Simulation summary

According to r²SCAN, the (110) facet of intermetallic MnCo$_5$Ga$_4$ (P4/mmm, tetragonal) has an adsorption energy of C by r2SCAN of 1.256 eV, an adsorption energy of CH3 by r2SCAN of 0.34 eV and an adsorption energy of C less that of CH3 by r2SCAN of 0.92 eV.

According to r²SCAN, intermetallic La$_{11}$Ni$_4$In$_9$ (Cmmm, orthorhombic) has a shear modulus of 27 GPa and a Young's modulus of 70 GPa.

At the r2SCAN, from the Fermi surface level, MnIr3 (P63/mmc) shows a mean plasma frequency of 3.12 eV.

According to r2SCAN+rVV10, mercury zinc nickel selenide (Hg$_8$Zn$_3$NiSe$_{12}$) (P1, triclinic) has a net moment of 0.00 μB per atom.

According to r²SCAN, Hf5TiN6 (P-3m1) has a volume of 11.4 Å³ per atom.

According to r²SCAN, YTaGe (P4/nmm) has a bulk modulus of 112 GPa.

At the r²SCAN level, the (110) facet of ordered Ga$_{0.2}$Al$_{0.8}$As (Imm2, orthorhombic) shows a surface energy of 1.06 J/m².

At the r²SCAN level, CuAlSeS (Cc, monoclinic) shows a density of 4.21 g/cm³, an energy above competing phases of 5 meV/atom and a cohesive energy of 4.10 eV/atom.

At the HSE06+D3 level, cesium erbium cadmium telluride (CsErCdTe$_3$) (Cmcm, orthorhombic) shows an energy of formation of -1.25 eV per atom.

At the HSE06 level, CdGaON (Pca2$_1$, orthorhombic) shows a calculated band gap of 1.65 eV.

Experiment gives Bi (phase not stated) a mean surface energy of 0.55 J/m² (523 K, approximate value). At the r²SCAN level, the (01$\bar{1}$2) facet of rhombohedral Bi shows a surface energy of 0.28 J/m².

According to a hydrogen-like model (on r2SCAN+rVV10's band mass), As$_{\mathrm{Te}}$ in AgCuCdSiTe$_4$ (I$\bar{4}$, tetragonal) (remark: a hydrogen-like estimate) has a defect's acceptor level, above the valence-band top of 0.04 eV and a defect's deepest level, from the nearer band edge of 0.04 eV.

According to r2SCANh, PbMg$_{15}$Zn$_8$Se$_{16}$S$_8$ (P1, triclinic) has an energy of formation of -1.29 eV per atom.

According to LDA, intermetallic Hf$_2$Pd$_2$Au (Cmcm, orthorhombic) has a shear modulus of 60 GPa and a Young's modulus of 163 GPa.

At the r²SCAN level, iron gallium silicide (Fe$_5$Ga$_2$Si) (P4/mmm, tetragonal) shows a density of 7.64 g/cm³, an energy above competing phases of 116 meV/atom, a cohesive energy of 4.26 eV/atom and a states at Fermi level of 0.47 per eV per atom.

According to r2SCAN+rVV10, InAsSe (Pnma, orthorhombic) has an exfoliation energy of 21.8 meV/Å² and an exfoliation energy without the dispersion term of 7.37 meV/Å².

At the band alignment (HSE06, as a correction to r2SCAN+U) level, the (10-14) surface of CeNi(BO3)2 (R-3) (against: water) shows a margin for making hydrogen at pH 7 by HSE06 of -0.45 eV, a margin for making oxygen at pH 7 by HSE06 of 2.19 eV and a limiting margin for splitting neutral water by HSE06 of -0.45 eV.

According to r²SCAN, the (11$\bar{3}$) facet of double perovskite LiSm$_2$IrO$_6$ has a surface energy of 1.22 J/m².

According to r2SCAN, against HSE06's band edges, P$_{\mathrm{i}}$ in pyrochlore Ca$_2$Ta$_2$O$_7$ has a defect's donor level, below the conduction-band bottom of 1.31 eV, a defect's acceptor level, above the valence-band top of 2.44 eV and a defect's deepest level, from the nearer band edge of 1.64 eV.

According to r²SCAN, the (130) surface of Mn5Co6Al (Cmmm) has a surface energy of 2.25 J/m².

According to a fit to the RPA's screening (on r2SCAN's bands), In4SeS5 (Imma) has an inverse range of the screening of 1.23 Å⁻¹.

At the the study of adsorption in HSE06+D4 (starting from r2SCAN's structures) level, the (100) surface of LiLaW2O8 (P-1) shows an adsorption energy of H by HSE06+D4 of 0.47 eV.

According to r²SCAN, intermetallic BaCuGa (P2$_1$3, cubic) has a shear modulus of 20 GPa and a Young's modulus of 52 GPa.

At the r2SCAN+rVV10 level, intermetallic Ca$_3$MgSn$_3$ (C2/m, monoclinic) shows a net moment of 0.00 μB per atom.